First-principles data

Fe0.5Co1.5MnAl (Fm-3m), randomly mixed alloy by r²SCAN => mean nearest neighbour distances (Co–Mn) 2.47 Å, mean nearest neighbour distances (Co–Al) 2.48 Å, mean nearest neighbour distances (Fe–Mn) 2.56 Å, mean nearest neighbour distances (Fe–Al) 2.55 Å
Mg0.378Zn0.622Se (F-43m), random alloy by r2SCAN+rVV10 => mean nearest neighbour distances (Mg–Se) 2.55 Å, mean nearest neighbour distances (Zn–Se) 2.46 Å
Mo0.5W0.5C (P-6m2), randomly mixed alloy by r²SCAN => mean nearest neighbour distances (W–C) 2.19 Å, mean nearest neighbour distances (Mo–C) 2.20 Å
Cu2ZnSn0.5Ge0.5S4 (I-4), randomly mixed alloy by r²SCAN => mean nearest neighbour distances (Sn–S) 2.43 Å, mean nearest neighbour distances (Ge–S) 2.26 Å